First-principles data

PET-OMAD-S (machine-learned potential) predicts that SnSi2CGe2 [Imm2] has an E_form of 0.33 eV per atom.
MACE-MPA-0+D3(BJ) (machine-learned potential) predicts that Ag4Zn2Si2S7O [P1] has an E_form of -0.66 eV per atom.
PBE gives ordered AlSb0.75As0.25 [P-43m] an E_form of -0.23 eV per atom.
PBEsol predicts that ordered Cs0.5Rb0.5Cl [P4/mmm] has an E_form of -2.00 eV per atom.
optB88-vdW predicts that FePTe3 [C2/m] (remark: doubtful: it includes the strain energy of another functional's geometry) has an E_form of 0.12 eV per atom.
WC predicts that h-ZrRuP [P-62m] (remark: doubtful: it includes the strain energy of another functional's geometry) has an E_form of -1.18 eV per atom.
rev-vdW-DF2 gives GeSb2S4 [R3m] an E_form of -0.33 eV per atom.
MACE-MPA-0 (machine-learned potential) predicts that Ni12Al2BiSb [Fmm2] has an E_form of -0.19 eV per atom.
MACE-MPA-0+D3(BJ) (machine-learned potential) gives Hf2TiSnO8 [P2] an E_form of -3.11 eV per atom.
PET-OMat-S (machine-learned potential) gives SnBiSbTe4 [C2/m] (remark: doubtful: it includes the strain energy of another functional's geometry) an E_form of -0.21 eV per atom.
r2SCAN gives In2GaSb3 [Cc] an E_form of -0.22 eV per atom.
PBEsol gives Tl2PbSnTe4 [C2/m] an E_form of -0.24 eV per atom.